First-principles data

tetragonal CrRu₂ZnN [P4/mmm, no. 123]; SevenNet-0 (machine-learned potential) (remark: without LO-TO splitting); ω_max(Γ) 464 cm^-1